Relaxed structures from a DFT study of the gas-phase ligand exchange TiH3Br + AlH3 → TiH4 + AlH2Br

They can include metastable forms and fragments. Learned potentials proposed many of the starting structures.

The reactants' complex (1 Al, 1 Br, 6 H and 1 Ti atoms, singlet), relaxed in ωB97X-D3(BJ):
9
pbc="F F F"
Ti -0.054 0.117 0.951
Br 1.38 0.26 2.796
H 0.778 1.033 -0.495
H -1.109 -1.16 1.197
H -0.98 1.511 0.88
Al 0.159 -0.184 -1.482
H 0.673 -1.186 -0.23
H -1.229 -0.012 -0.6
H 0.382 -0.379 -3.018
